Computed values

Ag_3 cluster on α-cristobalite SiO2(101) (2.4 OSiMe3/nm², 2.4 OH/nm²), lowest-lying isomer found, unreacted with the support by r²SCAN+rVV10 (remark: this method missed its lab check; an atom lies within the surface; may include a change of the surface itself) → Eb/n relative to isolated adatoms (positive = attractive) 0.96 eV, detachment energy of one atom to an isolated adatom 0.95 eV
cluster of 6 Re atoms on a MoTe2 monolayer, lowest-lying isomer found, unreacted with the support by DFT-PBEsol (remark: the same calculation in r2SCAN+rVV10 missed its lab check; an atom lies within the surface; includes the cost of raising sunken adatoms to the surface; rests on an intact structure that is metastable against reacting with the surface) → Eb/n relative to isolated adatoms (positive = attractive) 0.37 eV, detachment energy of one atom to an isolated adatom 2.14 eV